- the gas-phase dissociative ionization e⁻ + tBuCHO → (CH3)2CCHO + CH3⁺ + 2 e⁻, parent molecule: 2,2-dimethylpropanal: r2SCAN-D4//ωB97X-D3(BJ) thermochemical threshold energy at 0 K 12.85 eV
- OH-terminated amorphous Al2O3 (7.2 OH nm⁻²), reaction MoCl5 → MoCl4* + Cl* at a full inhibitor layer of butylsilane (bound by SiH3(nBu) + H* → SiC4H11* + H2; 2.7 per nm²), less one molecule per cell,, 1.11 nm² cell, gas at 10 Pa: transition-state theory on HSE06-D3(BJ)//r2SCAN+rVV10 (remark: not checked against measurements; from a constrained structure, not a true saddle; one patch of a glass that a learned potential made; the constraint may raise the top; the slab has a lower form; with estimated vibrations) log10 of the rate constant of the reaction from the adsorbed state in s⁻¹ (400 °C) 8.1
- InGaZnO4 in the amorphous phase, O atom (neighbours Ga at 1.78 Å (which has 4 O), In at 2.07 Å (6 O), In at 2.36 Å (6 O); 2.98 Å from the defect) at an O vacancy holding two H (charge 0; as two H on metals; the missing O was bonded to 2 In and 1 Zn; nearest metals In at 2.0 Å, In at 2.4 Å, Zn at 3.2 Å, Ga at 3.3 Å and Ga at 3.6 Å): LAK ΔSCF on r2SCAN geometries (remark: not checked against measurements; a learned potential made the glass) core-level O 1s binding-energy shift (relative to its element's mean in the defect-free film) -0.41 eV
- organosilicate glass (SiCOH) with two methyl groups to three Si (modelled as Si27C18O45H54), reaction Si-CH3 + H2S → Si-SH + CH4 of one molecule with one Si-CH3 bond, at one 1.85 Å bond picked as typical, with the attacked Si bonded to 3 O and 1 C, and the leaving C to 3 H and 1 Si at angles of 108°, 112° and 113° to the bond: transition-state theory on r2SCAN+rVV10 (remark: not checked against measurements; the glass is a bond-switching model; no tunnelling or back reaction) log10 of the prefactor in s⁻¹ (including the zero-point term, 25 °C) 12.0, log10 of the rate constant in s⁻¹ (once the molecule is beside the bond, 400 °C) -7.8, log10 of the rate per bond in s⁻¹ (in equilibrium with the gas at 1 bar, 400 °C) -13.0, log10 of the prefactor in s⁻¹ (including the zero-point term, 400 °C) 11.8, log10 of the rate constant in s⁻¹ (once the molecule is beside the bond, 900 °C) 0.5, log10 of the rate per bond in s⁻¹ (in equilibrium with the gas at 1 bar, 900 °C) -5.3
- gaseous Hf(OtBu)2, name: bis(tert-butoxo)hafnium: ωB97M-V without VV10//ωB97X-D3(BJ) dipole moment 1.95 D
- Mo(110), with half a layer of O in threefold hollows (2×1), C atom (in C9H17HfN2; bonded to H, 2 C and Hf; one of 5 alike) of reacted HfCp(NMe2)3 (split into C9H17HfN2 (on Mo and O) and C2H6N (on Mo)), coverage 0.89 per nm²: RPBE ΔSCF on r2SCAN+rVV10 geometries (remark: its lab check passed, but had no case like this; other products may be lower) core-level C 1s binding energy (from the Fermi level, calibrated to one measured line) 284.77 eV
- Cu [Fm-3m], Mg_Cu-H_i pair, 108-site supercell, 4.01 Å apart, sharing 1 host neighbour, H beside 6 Cu: DFT-r2SCAN change in the relaxation volume on pairing 0.3 Å³, largest displacement of a host atom 0.06 Å, Bader charge of Mg 1.53 e, shortest Mg-Cu distance 2.56 Å, displacement of Mg off the lattice site 0.01 Å, Bader charge of H -0.28 e
- vacuum-separated Hf0.5Zr0.5O2 (010) slab containing 6 cation planes and constructed from the antipolar orthorhombic structure (space group Pbca), indexed on a 10.0 × 5.2 × 5.1 Å cell, Hf and Zr in alternate planes, at -3% biaxial strain, bare: r2SCAN+rVV10 (remark: this method missed its lab check) change from the bulk in the spacing between cation layers 1 and 2 (counted from the surface, mean of both faces) 0.2 %, change from the bulk in the spacing between cation layers 2 and 3 (counted from the surface, mean of both faces) 0.5 %, change from the bulk in the spacing between cation layers 3 and 4 (counted from the surface, mean of both faces) -0.2 %
- bare TiN(100), reaction Mo(NMe2)4 → C8H23MoN4* + H* (by C-H scission, on the surface's metal atoms; Mo(NMe2)4 = tetrakis(dimethylamido)molybdenum) at a full inhibitor layer of bis(dimethylamino)dimethylsilane (bound by SiMe2(NMe2)2 → SiC4H12N* + C2H6N*; 1.1 per nm²), less one molecule per cell,, 1.78 nm² cell, gas at 10 Pa: transition-state theory on r2SCAN+rVV10 (remark: not checked against measurements; with estimated vibrations) Arrhenius activation energy of the reaction from the adsorbed state (250 °C) 2.38 eV, log10 of the prefactor of the reaction from the adsorbed state in s⁻¹ (250 °C) 13.1, log10 of the rate constant of the reaction from the adsorbed state in s⁻¹ (250 °C) -9.9, log10 of the reverse rate constant in s⁻¹ (250 °C) -5.8, log10 of the reaction probability per collision (250 °C) -2.8
- gas-phase dissociative electron attachment e⁻ + Si(OH)2(OEt)2 → Si(OH)2(OEt) + OEt⁻: r2SCAN-D4//ωB97X-D3(BJ) (remark: not checked against measurements) thermochemical threshold energy at 0 K 3.43 eV
- hydrogenated amorphous silicon nitride (SiN:H) with 20% H (modelled as Si44N62H26), reaction Si-N + H2O → Si-OH + H-N of one molecule with one Si-N bond, at one 1.8 Å bond picked as typical, with the attacked Si bonded to 4 N, and the leaving N to 3 Si at angles of 113° and 140° to the bond: PBE0-D3(BJ) on r2SCAN+rVV10 geometries (remark: the glass is a bond-switching model) computed gap of the cell at Γ (before the molecule comes) 6.19 eV, computed gap of the cell at Γ (with the molecule beside it, before it reacts) 6.14 eV
- uncovered amorphous HfO2 surface, etch step (*Br)2(*O)2HfBr2 → the surface without it + HfBr4(g) (HfBr4 leaving; once the site has reacted with 4 HBr), 1.19 nm² cell: HSE06-D3(BJ)//r2SCAN+rVV10 (remark: not checked against measurements; a lower path may exist; it's only for a move to another site; one patch of a glass that a learned potential made; other bonds change too; the saddle may be that of another motion) overall barrier (largest rise from any state to a later one, desorption included) 2.91 eV
- reaction Re(OH)3(g) → Re(OH)2(g) + OH(g): r2SCAN-D4//ωB97X-D3(BJ) (remark: not checked against measurements; includes a large, rough spin-orbit shift; a ground state's spin is unsure) bond dissociation energy at 0 K 4.37 eV
- gaseous Ir(dmae)2, name: bis(2-dimethylaminoethoxo)iridium: ωB97M-V without VV10//ωB97X-D3(BJ) (remark: not checked against measurements) mean static electronic polarizability 23.8 Å³
- substitutional Sn at the Rh site 2.3 Å below the Al/Rh-terminated RhAl(110) surface: BEEF-vdW on rescaled rev-vdW-DF2 geometries (remark: the same calculation in rev-vdW-DF2 missed its lab check on pure metals; metastable, as a structure with a displaced host atom lies over 1 eV lower) substitution energy (Sn taken from solid α-Sn, Rh returned to solid Rh) 3.50 eV, segregation energy (from the like site 4.3 Å deep, negative if this site is favored) -0.99 eV
- lone molybdenum adatom on a pseudomorphic Pd monolayer film on W(110): RPBE (remark: the same calculation in r2SCAN+rVV10 missed its lab check on metal adatoms; functionals disagree on its spin; the added element's arrangement is assumed) adsorption energy from the free atom (negative if bound) -2.149 eV
- α-quartz SiO2 [P3221], oxygen divacancy, in its lowest form at each charge: DFT-r2SCAN (remark: the supercell may bias an open shell's anisotropy; not checked against measurements) lowest principal value of the elastic dipole (positive if it expands the crystal) (charge -1, Fermi level at the valence band top) -6.3 eV, middle principal value of the elastic dipole (positive if it expands the crystal) (charge -1, Fermi level at the valence band top) -1.3 eV, highest principal value of the elastic dipole (positive if it expands the crystal) (charge -1, Fermi level at the valence band top) 0.7 eV
- formation of Ta(NH2)F4* and HF* from Ta(NH2)F5* and H* on the nitrogen-terminated (10-11) facet of ε-TaN: harmonic transition-state theory on r2SCAN+rVV10//rev-vdW-DF2 (remark: the same calculation in rev-vdW-DF2 missed its lab check on barriers; a bond is so stretched that an adsorbate may be little more than its pieces; freeing the products takes more than this barrier; the barrier may be far too high, as the path may not begin at the reactant's lowest pose; the path may not begin at the reactant's pose; only an estimate, as no saddle converged; a reactant or product has no intact minimum) log10 of the forward rate constant in s⁻¹ (200 °C, per site at unit coverages) -5.3, log10 of the forward rate constant in s⁻¹ (300 °C, per site at unit coverages) -2.1, log10 of the forward rate constant in s⁻¹ (400 °C, per site at unit coverages) 0.1
- AlCl3 adsorbed on graphite(0001), coverage 0.77 per nm², intact: RPBE-D3//r2SCAN+rVV10 (remark: not checked against measurements) adsorption energy (against half a free Al2Cl6 molecule) 0.05 eV
- Al(CH3)3Cl adsorbed on Al-terminated θ-CuAl2(001): rev-vdW-DF2 (remark: some starts fell apart, so it may be short-lived) net Bader charge on the adsorbate -0.91 e, work function change on adsorption (one adsorbate per 1.46 nm²) 0.34 eV, highest harmonic wavenumber of the adsorbate 3066 cm-1
- carbon-depositing step CNH* → NH* + C* on aluminum-terminated Al3Ti(110): rev-vdW-DF2 (remark: this method missed its lab check) activation barrier from the adsorbed reactant 0.52 eV
- In-Ga-Zn oxide (amorphous, 5:1:3 metal atomic ratio), O atom (bonded to 1 In and 2 Ga at 1.86 to 2.09 Å), defect-free, quenched sample 4: r2SCAN with semicore states (remark: such values missed their lab check; a learned potential made the glass) quadrupole coupling C_Q of ¹⁷O 6.50 MHz
- glassy phosphosilicate network of composition Si32P4O74 with 0.125 P atoms per Si, one N2 molecule, at one cell's lowest site, centred 3.13 Å from the nearest atom of the undisturbed glass, closest contact N to O 3.08 Å, at rest: r2SCAN+rVV10 (remark: the glass is a bond-switching model) harmonic wavenumber of the guest with the glass held still (highest mode) 2490 cm-1, harmonic wavenumber of the guest with the glass held still (2nd highest mode) 110 cm-1, harmonic wavenumber of the guest with the glass held still (3rd highest mode) 100 cm-1, harmonic wavenumber of the guest with the glass held still (4th highest mode) 100 cm-1, harmonic wavenumber of the guest with the glass held still (5th highest mode) 80 cm-1, harmonic wavenumber of the guest with the glass held still (6th highest mode) 40 cm-1
- N-intercalated hcp Ru(0001) / hcp Ru(0001) junction at 3.5 N atoms per nm², listed from the bottom up, close-packed rows parallel: DFT-PBEsol (remark: the same calculation in r2SCAN missed its lab check; an idealized interface) work of separation (at the weakest cut) 4.65 J/m²